{"compound": "hydroxylated hexagonal La₂O₃(0001) with a surface OH concentration of 10.0 × 10¹⁴ cm⁻²", "system": "surface O atom (bonded to 5 La; 3.3 Å below the adsorbate-free surface's top heavy atom) beside the adsorbed product of the step O-H* + AlMe3 → O-AlMe2* + CH4, coverage 0.83 × 10¹⁴ cm⁻²", "method": "r²SCAN ΔSCF on r²SCAN+rVV10 geometries", "remark": "its lab check passed, but had no case like this; one of several forms of this termination; the surface is metastable, as it has a lower form; the substrate's O line converged slowly; the product may have lower forms; a little less sure, as it converged slowly", "O 1s CLS relative to the substrate component [eV]": -0.45, "final-state (screening) contribution to the O 1s binding energy shift from the substrate line [eV]": -0.14}
{"compound": "HfO₂(1̄11) (monoclinic, hydroxylated, 2.3 terminal OH + 2.3 bridging OH + 2.3 H₂O per nm²)", "system": "O atom (bonded to H and C; donating an H bond to O) of intact adsorbed HCOOH, coverage 0.76 × 10¹⁴ cm⁻²", "method": "PBEsol ΔSCF on r²SCAN+rVV10 geometries", "remark": "not checked against measurements; at best metastable, as a reacted form is lower", "XPS chemical shift of O 1s vs. O bonded to H and C in the free HCOOH molecule [eV]": -2.61}